Calculated properties

Crystal & Space group & Functional & Volume [Å³/atom] \\
\hline
manganese chromium titanium oxide MnCr$_{2}$TiO$_{6}$ & R3 & r2SCAN+U & 10.2 \\